| compound | space group | method | remark | energy of mixing from ZnGeP2 and ZnGeSb2 in the I-42d structure [meV/atom] |
|---|---|---|---|---|
| ZnGeSbP | I212121 | AM05 | doubtful: it includes the strain energy of another functional's geometry | 64.72 |
| ordered ZnGeSb0.5P1.5 | C2 | rSCAN | doubtful: it includes the strain energy of another functional's geometry | 42.82 |